DFT results

According to r2SCAN+D3(BJ), a neutral Ag vacancy in Ag2O3 (space group Fdd2) (30-atom cell) has a net spin magnetization integrated over the cell of 3 Bohr magnetons and a largest on-site spin moment of 1.008 Bohr magnetons.
At the PBE+D3(BJ) level, a tellurium dopant on an iodine site (site 1 of 3) in Pb2SnI6 (space group No. 164) (1 in every 24 substituted) shows a net spin magnetization integrated over the cell of 1 Bohr magnetons and a largest on-site spin moment of 0.278 Bohr magnetons.
According to GGA-PBEsol, a neutral vacancy on the selenium sublattice in ordered MnS0.5Se0.5 (space group No. 166) (supercell of 28 atoms) has a net spin magnetization integrated over the cell of 0.016 Bohr magnetons and a largest on-site spin moment of 3.879 Bohr magnetons.
According to LDA, a germanium dopant on a phosphorus site in BPS4 (boron thiophosphate) (space group No. 23) (16.7% Ge-doped) (remark: doubtful) has a net spin magnetization integrated over the cell of 0.001 Bohr magnetons and a largest on-site spin moment of 0.000 Bohr magnetons.
At the GGA-PBE level, a nitrogen dopant on an oxygen site (site 1 of 3) in MgZnGeO4 (space group No. 12) (12.5% N-doped) shows a net spin magnetization integrated over the cell of 1 Bohr magnetons and a largest on-site spin moment of 0.402 Bohr magnetons.
According to GGA-PBE, a neutral vacancy on the magnesium sublattice (site 3 of 3) in ordered Mg0.5Zn0.5Se (space group No. 156) (supercell of 36 atoms) (remark: doubtful: the moment doesn't fit the electron count, so bands are partly filled on this k-mesh) has a net spin magnetization integrated over the cell of 1.752 Bohr magnetons and a largest on-site spin moment of 0.268 Bohr magnetons.
According to GGA-PBEsol, an indium dopant on a cadmium site in CdMgSSe (space group No. 156) (1 in every 9 substituted) (remark: doubtful) has a net spin magnetization integrated over the cell of 0.059 Bohr magnetons and a largest on-site spin moment of 0.010 Bohr magnetons.
At the GGA-PBE level, a neutral vacancy on the cadmium sublattice (site 2 of 6) in ordered CdSe0.5Te0.5 (space group No. 156) (supercell of 36 atoms) (remark: doubtful) shows a net spin magnetization integrated over the cell of 0.240 Bohr magnetons and a largest on-site spin moment of 0.039 Bohr magnetons.